| Compound | Symmetry | Case | Functional | Computed E_g (direct) [eV] |
|---|---|---|---|---|
| Cd2SeTe | R3m | -2.4% biaxial strain in the (0001) plane | HSEsol | 0.788 |